Simulation summary

the gas-phase reaction Hf(MeCp)2(CH3)2 + Si(OH)(CH3)(OSiH3)2 → Hf(OSi(CH3)(OSiH3)2)(MeCp)(CH3)2 + MeCpH (second reactant: a molecular model of a silanol beside a methyl; surface modeled: a low-k organosilicate; MeCpH: 1-methylcyclopentadiene) was studied in ωB97X-D3(BJ), where its length of the reacting H–O bond in the second reactant equals 0.96 angstrom and its Mayer's bond order for the reacting hydrogen-oxygen bond in the second-listed reactant equals 0.93.
Within ωB97X-D3(BJ), the reactant complex of the gas-phase addition Mo((CH3)3CN)2(N(CH3)2)2 + CH3OH → Mo((CH3)3CNH)((CH3)3CN)(N(CH3)2)2(CH3O) (2S+1 = 1) is found to have a length of the H–O bond that is cleaved in the reaction of 0.98 angstrom, a Mayer bond index of the H-O bond that the reaction cleaves of 0.89, a molybdenum–oxygen distance for the bond that the reaction forms of 3.70 angstrom, a Mayer bond order of the new Mo–O bond made by the reaction of 0.06, a hydrogen–nitrogen distance for the bond that the reaction forms of 2.94 angstrom and a Mayer bond order of the new H–N bond made by the reaction of 0.00.
Within ωB97X-D3(BJ), the entrance-channel complex of the gas-phase Ta(CH3O)4(OH) + H2O → Ta(CH3O)3(OH)2 + CH3OH protolysis (2S+1 = 1) is found to have a hydrogen–oxygen distance for the bond that the reaction forms of 2.65 angstrom and a Mayer bond order of the new H–O bond made by the reaction of 0.00.